First-principles data

We ran r2SCAN+rVV10 on a defect-free freestanding 1H-MoS₂ monolayer with one H atom on it (at the transition state for passing through) and found that its absolute height relative to the sheet midplane is 1.19 Å, its QTAIM charge of H is -0.05 e, its magnetic moment in the PAW sphere of H is 0.00 Bohr magnetons, its d_min(guest H–sheet S) is 1.44 Å, its d_min(guest H–sheet Mo) is 2.02 Å and its maximum atomic displacement in the sheet is 0.24 Å.
We ran r2SCAN with HSE06 band edges on C on Zn's site in MgZn3Se4 (P-43m) (an ordered alloy) (remark: a charge may not be stable) and found that its minimum stable charge state is -3 e.
When a vacuum-separated HfO₂ (001) slab containing 6 cation planes and constructed from the tetragonal structure (space group P42/nmc) (indexed on a 3.6 × 3.6 × 5.2 Å cell, at +3% biaxial strain, bare) is calculated with HSE06 on r2SCAN+rVV10 geometries (remark: not checked against measurements), the E_bulk(parent crystal, same strain) − E_bulk(monoclinic P21/c, unstrained) is 265.7 meV per cation.
We ran r2SCAN+rVV10 on single Pb atom on S-deficient freestanding monolayer 1T-TiS₂, with a closest pair of S atoms removed from the top and bottom surfaces (where it lands) (remark: this method missed its lab check) and found that its d⊥ from the sheet mid-plane is 2.48 Å.
We ran harmonic transition-state theory on optB88-vdW//rev-vdW-DF2 on the reaction Si3H8* → SiH3SiH2SiH2* + H* on Si-terminated tetragonal WSi2(112) precovered with 9.6 Si per nm² (1.24 nm² cell) (remark: the same calculation in rev-vdW-DF2 missed its lab check on clean surfaces' barriers) and found that its log10 of the rate constant of the forward reaction in s⁻¹ at 200 °C is 7.6, its log10 of the rate constant of the forward reaction in s⁻¹ at 300 °C is 8.3, its log10 of the rate constant of the forward reaction in s⁻¹ at 400 °C is 8.8 and its log10 of the reaction probability per gas-surface collision at 300 °C is -1.1.
When germanium-doped diamond (Fd-3m, 3.12% of C sites substituted, 5.5×10²¹ cm⁻³) (periodic array of neutral dopants, at the undoped r2SCAN lattice, no spin-orbit coupling) is calculated with r2SCAN (remark: not checked against measurements), the doped-to-undoped conduction band velocity ratio at the filling level for one electron per dopant, corrected for supercell band folding is 0.97, the Bloch spectral weight of the unfolded CB where EF would lie if each dopant donated one electron is 89 %, the projection of the conduction band onto Ge atoms at the Fermi energy for one electron per dopant atom is 7.1 % and the wavefunction weight of the undoped conduction band on the replaced atom, at the nominal Fermi level for one electron per impurity atom is 3.1 %.
We ran DD-PBE0 on HSE06 geometries on an Os-on-Ti substitution in rutile titanium dioxide (charge +3, spin 1/2, about D2h symmetry, nucleus: O with 1 Os at 1.88 Å and 2 Ti at 2.07 to 2.09 Å, 1.88 Å from the atom with the most spin, mean of 4 alike) and found that its ¹⁷O isotropic hyperfine coupling constant is -2.07 MHz, its ¹⁷O dipolar hyperfine coupling T (A∥ = a_iso + 2T) is -14.2 MHz, its ¹⁷O CQ is -2.21 MHz and its Voronoi spin population of the atom is 0.079 electrons.
When the gas-phase ligand exchange V(N(CH3)2)4 + AlH3 → VH(N(CH3)2)3 + AlH2(N(CH3)2) is calculated with ωB97X-D3(BJ), the molar reaction entropy ΔrS at T = 298 K and p = 1 bar is 34.7 J/(mol K) and the reaction zero-point energy change ΔE_ZPE is 6.0 kJ/mol.
When Er-substituted polar orthorhombic ZrO₂ with Er on 6.25% of cation sites and 1.56% of the O sites vacant to compensate it ((001) film at -2% biaxial strain, one quasi-random Zr30Er2O63 cell, uniform polarization reversal with oxygen crossing the cation planes, through Pbcm) is calculated with HSE06 on r2SCAN+rVV10 geometries (remark: not checked against measurements), the energy barrier for polarization reversal is 149.2 meV per formula unit.
We ran PBEsol on diffusion of the pair of substitutional S and a vacancy on Al sites along the Σ5 (310)[001] symmetric tilt grain boundary in CsCl-type RuAl (remark: not checked against measurements; the defect's lowest form includes an antisite, and might come apart; not relaxed in its magnetic state; a lower path may exist) and found that its migration barrier along the easiest direction, referenced to bulk is -1.37 eV and its migration barrier in the easiest direction minus the bulk's, plus the segregation energy is -3.67 eV.
We ran r2SCAN on an O atom (of a hydroxyl; neighbours Ga at 2.01 Å (which has 5 O), In at 2.13 Å (5 O), In at 2.44 Å (6 O); H at 0.982 Å; 0.98 Å from the defect) at interstitial H (charge -1; as a hydroxyl; nearest metals Ga at 2.3 Å, Ga at 2.5 Å, In at 2.6 Å, Ga at 2.6 Å and In at 2.9 Å) in amorphous In-Ga oxide (In:Ga = 1:1) (remark: not checked against measurements; a learned potential made the glass; metals trap two of the electrons, and in HSE06 such forms are almost never as stable as charge +1; includes a lasting rearrangement of the glass; without the cell's charged background, about 0.2 eV higher per unit of positive charge; with the core hole its sign may differ) and found that its initial-state chemical shift of the O 1s binding energy from its mean in the defect-free film is 0.23 eV and its initial-state O 1s core-level shift (CLS) from the same atom's binding energy in the pristine structure is 0.46 eV.
We ran one-shot HSE06 on r2SCAN+rVV10 orbitals and geometries on an m-ZrO₂ (001) slab in vacuum (P21/c, 6 cation layers) (2×1 cell, bare, doped with 2 Dy for Zr and 1 O vacancy per 54 Å² cell, dopants in the outermost cation layer) (remark: not checked against measurements) and found that its dopant solution energy per Dy atom, bixbyite Dy₂O₃ consumed and monoclinic ZrO₂ released is 0.033 eV per Dy.